amorphous 2:1:1 indium-gallium-zinc oxide, In atom (neighbours O at 2.11, 2.13, 2.15, 2.21 and 2.30 Å; nearest metal Ga at 3.04 Å; 2.28 Å from the defect) at an O vacancy (charge +1; the missing O was bonded to 2 In and 2 Zn; nearest metals In at 2.1 Å, Zn at 2.2 Å, In at 2.3 Å, Zn at 2.5 Å and Zn at 3.5 Å) by DFT (r2SCAN) (remark: not checked against measurements; a learned potential made the glass; it may ionize in a larger cell; this method's Ga and In couplings were 30 to 70% too small in two measured radicals; the isotropic part lacks core polarization; this form is never the stable one in HSE06) -> ¹¹⁵In Fermi contact hyperfine coupling 795 MHz, smallest-magnitude principal value of the ¹¹⁵In hyperfine tensor 774 MHz, ¹¹⁵In hyperfine interaction along the principal axis of second-strongest coupling 775 MHz, ¹¹⁵In HFCC (largest-magnitude principal component) 836 MHz
AlH$_2$Cl adsorbed on the Ru(0001) surface by detailed balance with unit sticking on RPBE//rev-vdW-DF2 (remark: the same calculation in rev-vdW-DF2 missed its lab check on binding energies) -> base-10 logarithm of the desorption rate constant in s⁻¹ at 200 °C -14.0, base-10 logarithm of the desorption rate constant in s⁻¹ at 300 °C -8.7, base-10 logarithm of the desorption rate constant in s⁻¹ at 400 °C -5.0